We ran DFT (PBEsol) on Al1 In2 P3(010) surface in Cmc21, No. 36 (10.5 Å thin film) and found that its calculated smallest valence-to-conduction band gap at the same k-point is 1.387 eV.